Computed values

| Formula | System | Method | Remark | log10 of the site-normalized net reaction rate in s⁻¹ at 150 °C, with competing channels neglected | log10 of the site-normalized net reaction rate in s⁻¹ at 250 °C, with competing channels neglected | log10 of the site-normalized net reaction rate in s⁻¹ at 350 °C, with competing channels neglected |
|---|---|---|---|---|---|---|
| amorphous SiO2 with 4.1 OH per nm² | reaction O-H* + Ru(EtCp)2 → O-Ru(EtCp)* + EtCpH (Ru(EtCp)2 = bis(ethylcyclopentadienyl)ruthenium) at a full inhibitor layer of butyltrihydroxysilane (bound by Si(nBu)(OH)3 + H* → SiC4H11O2* + H2O; 2.8 per nm²), less one molecule per cell,, 1.45 nm² cell, gas at 10 Pa | transition-state theory on r²SCAN+rVV10 | not checked against measurements; an unconfirmed saddle; one patch of a glass that a learned potential made; the separated products may be too high; the slab has a lower form; with estimated vibrations | -17.2 | -14.6 | -12.7 |